First-principles data

tetragonal Rb2CuAuCl6 in No. 139
functional: r2SCAN meta-GGA
electronic permittivity by r2SCAN: 17.24